With DFT (PBE), we obtain for LaN2 (space group I4/mmm) (no spin) a formation energy of -0.82 eV atom⁻¹.

With r2SCAN+rVV10, we obtain for the (100) surface of BaAuGe3 (space group I4mm) a γ_surf of 0.87 J/m2.

Calculations on Sr2Ir (space group P-3m1) with DFT (PBE) yield a formation energy of 0.03 eV atom⁻¹.

Calculations on SrBi2O6 (space group P-31m) with r2SCAN meta-GGA yield a ρ_calc of 6.92 g/cm³, an energy relative to competing phases of 21 meV per atom and a cohesive energy of 4.09 eV atom⁻¹.